Simulation summary

Within Boltzmann equation in r²SCAN+rVV10, Na$_2$MgTe$_2$ [Ibam] is found to have a mode-averaged phonon linewidth normalized by frequency at room temperature in r2SCAN with van der Waals corrections of 12.1 %.

LuPdSn [P-62m] was studied in PBEsol, where its volume equals 20 Å³ per atom.

Within r2SCAN, Au2InGa [Pmmn] is found to have a mass density of 11.75 g/cc, an E$_{compound}$ − E$_{competing}$ phases of 14 meV/atom, a cohesive energy per atom of 3.26 eV per atom and a Fermi-level density of states of 0.36 per eV per atom.

AgMg$_2$GaTe$_4$ [I-42m] was studied in r²SCAN+rVV10, where its mass density equals 4.81 g/cc, its E$_{compound}$ − E$_{competing}$ phases equals 15 meV/atom and its cohesive energy per atom equals 3.13 eV per atom.